DFT results

We ran r2SCAN+rVV10 on monoclinic PbSnI4 (C2/m, No. 12) and found that its energy above the convex hull is 0.0 meV/atom, its cohesive energy is 2.69 eV per atom, its density is 5.56 g cm⁻³ and its E_form (SOC) is -0.574 eV per atom.
When tetragonal CsV4Se8O24Cl (I4, No. 79) is calculated with hybrid DFT (HSE06), the size of the largest magnetic moment inside any vanadium atomic sphere is 0.72 μB.
We ran DFT (r2SCAN) on cubic Co3CdN (Pm-3m, No. 221) and found that its number of 3d electrons per cobalt atom in filled states is 7.8, its mean energy of the filled cobalt 3d states measured from the Fermi level is -2.00 eV, its number of 4d electrons per cadmium atom in filled states is 10, its mean energy of the filled cadmium 4d states measured from the Fermi level is -9.16 eV, its number of 2p electrons per nitrogen atom in filled states is 4.3 and its mean energy of the filled nitrogen 2p states measured from the Fermi level is -6.60 eV.
When InSn2Bi (I4/mmm) is calculated with r2SCAN+rVV10, the imaginary part of the dielectric constant due to interband transitions at 0.5 eV is 107, the imaginary part of the dielectric constant due to interband transitions at 0.75 eV is 105, the imaginary part of the dielectric constant due to interband transitions at 1 eV is 56, the imaginary part of the dielectric constant due to interband transitions at 1.25 eV is 30, the imaginary part of the dielectric constant due to interband transitions at 1.5 eV is 23 and the imaginary part of the dielectric constant due to interband transitions at 2 eV is 12.
We ran DFT (r2SCAN) on Nb4SiBi2 (I4/mcm) and found that its B_0 is 119 GPa.
When tetragonal Zr2Ta2Ru (I4/mmm, No. 139) is calculated with DFT (r2SCAN), the optical dielectric constant (real part, 633 nm) is 0.42 and the ε_2 at 633 nm is 24.
When orthorhombic EuAuIn4 (Cmcm, No. 63) is calculated with DFT (r2SCAN), the maximum spin moment within an atomic sphere is 6.87 μB.
We ran r2SCAN+rVV10 on monoclinic La6TeSe2S3 (C2/m, No. 12) and found that its B_0 is 77 GPa.
When La2AsSe (R-3m) is calculated with r2SCAN+rVV10, the CIELAB lightness L* is 57, the a* is -10, the yellowness (b*) is -5 and the CIELAB chroma C* is 11.
When tetragonal EuNi9In2 (P4/mbm, No. 127) is calculated with DFT (r2SCAN), the slope of ln(magnetic moment) vs. ln(volume) is 0.69 and the bulk modulus B is 143 GPa.
We ran r2SCAN+U+rVV10 on monoclinic NiSnF4 (C2, No. 5) and found that its magnitude of the Ni spin magnetic moment with spin-orbit coupling is 1.73 μB.
We ran DFT (r2SCAN) on orthorhombic Fe4Ni (Fmmm, No. 69) and found that its formation enthalpy is -0.02 eV per atom.